{"formula": "Ta₃Li₄Na₅S₁₂", "sg": "I4̄2m", "xc": "r2SCAN", "energy above the convex hull of competing phases [meV per atom]": 29}
{"formula": "NaVO3", "sg": "Cc", "xc": "r2SCAN", "energy above the convex hull of competing phases [meV per atom]": 60}
{"formula": "TiZrBa₂S₆", "sg": "I4/m", "xc": "r²SCAN+rVV10", "energy above the convex hull of competing phases [meV per atom]": 25}
{"formula": "SiBPF₁₀", "sg": "Cm", "xc": "r²SCAN+rVV10", "energy above the convex hull of competing phases [meV per atom]": 24}
{"formula": "HgRuCsAs", "sg": "P4/nmm", "xc": "r2SCAN", "energy above the convex hull of competing phases [meV per atom]": -5, "DOS at EF [per eV per atom]": 0.58}
{"formula": "SnBrF₃", "sg": "Cmc2₁", "xc": "rev-vdW-DF2", "energy above the convex hull of competing phases [meV per atom]": 40}
{"formula": "CsLiN₆", "sg": "P2₁/m", "xc": "r²SCAN+rVV10", "energy above the convex hull of competing phases [meV per atom]": 37}
{"formula": "CuTe2", "sg": "P-3m1", "xc": "r²SCAN+rVV10", "energy above the convex hull of competing phases [meV per atom]": 31, "DOS at EF [per eV per atom]": 0.50}
{"formula": "lithium monoarsenide", "sg": "P2₁2₁2₁", "xc": "r2SCAN", "energy above the convex hull of competing phases [meV per atom]": 8}
{"formula": "ZrAg₂Br₆", "sg": "P3̄1m", "xc": "r²SCAN+rVV10", "energy above the convex hull of competing phases [meV per atom]": 19}
{"formula": "Tl₄BSe₃Cl", "sg": "R3m", "xc": "r2SCAN", "energy above the convex hull of competing phases [meV per atom]": 37}
{"formula": "Mo₂Tl₂O₇", "sg": "P1̄", "xc": "r²SCAN+rVV10", "energy above the convex hull of competing phases [meV per atom]": 21}